Computed values

Sr2AgCuAs2 (P-6m2) / HSE06 / atomic volume 24 Å^3/atom
ordered AgBr0.2I0.8 (No. 139), -1% (110) biaxial strain / GFN1-xTB (tight binding) / atomic volume 28 Å^3/atom
Na2NiZnO4 (sodium nickel zinc oxide) (No. 10), under uniaxial strain of +2.4% in the [100] direction / HISS / atomic volume 10 Å^3/atom
Be2Sn2P3As (C2) / SevenNet-0+D3(BJ) (machine-learned potential) / atomic volume 20 Å^3/atom